{"compound": "individual W atom on the (0001) surface of Mg", "method": "r²SCAN+rVV10", "remark": "the adatom is metastable, as it's lower once it enters or rearranges the surface", "adatom–Mg bond length (shortest) at the most stable site [Å]": 2.74, "Δz from the clean surface's topmost atom, at the most stable binding site [Å]": 1.84, "adatom spin moment magnitude (Hirshfeld) at the preferred adsorption site [Bohr magnetons]": 4.22}